compound & space group & theory & result \\
\hline
V3W3RhGa & R3, No. 146 & PET-OMat-S (machine-learned potential) & bulk modulus 226 GPa \\
Cu7Au & P-6m2, No. 187 & GFN1-xTB (tight binding) & lowest optical phonon at the zone centre (negative if imaginary) 57.99 cm⁻¹ \\